Calculations on Tl2ScS2Cl (P21/m) with r2SCAN yield an average volume per atom of 26.1 Å³/atom.